We ran r2SCAN on ordered Mn3Ge0.5Si0.5(113) [P4/mmm] and found that its vacuum work function is 4.36 eV. We ran r2SCAN on Cu6NaO8(110) [Fm-3m] and found that its vacuum work function is 5.77 eV. When OSc2Zn(10-11) [R-3m] is calculated with r2SCAN, the vacuum work function is 3.45 eV. When SbSc4Te4(31-2) [C2/m] is calculated with r2SCAN+rVV10, the vacuum work function is 4.01 eV. We ran r2SCAN on Ge7Ru3(110) [Im-3m] and found that its vacuum work function is 4.52 eV. We ran r2SCAN on the (221) surface of Co5Ir3 [C2/c] and found that its vacuum work function is 4.98 eV. When CuLi(331) [Fd-3m] is calculated with r2SCAN, the vacuum work function is 3.20 eV. We ran r2SCAN on the (10-11) surface of Ru4Ir3 [R-3m] and found that its vacuum work function is 5.05 eV. When AsTe2Zr2(0001) [R-3m] is calculated with r2SCAN+rVV10, the vacuum work function is 5.06 eV. We ran r2SCAN on BeCoTa4(103) [I422] (no spin) and found that its vacuum work function is 4.08 eV. When CrB-type scandium monosilicide(010) [Cmcm] is calculated with r2SCAN+rVV10, the vacuum work function is 2.66 eV. When C3GeTi4(10-10) [P6_3/mmc] is calculated with r2SCAN, the vacuum work function is 3.99 eV. We ran r2SCAN on the (21-30) surface of MgZnSn [P63mc] and found that its vacuum work function is 4.04 eV. We ran r2SCAN on the (102) surface of NdTh2N3 [Fddd] and found that its vacuum work function is 2.30 eV. We ran r2SCAN on Sb3Y5(0001) [P6_3/mcm] and found that its vacuum work function is 2.68 eV. We ran r2SCAN on pentatungsten trisilicide(111) [I4/mcm] and found that its vacuum work function is 4.55 eV.